crystal & space group & method & formation energy [eV/atom] \\
\hline
GaPtRh & Pnma, No. 62 & r²SCAN & -0.55 \\
UPdSb & P63mc & r2SCAN+rVV10 & -0.73 \\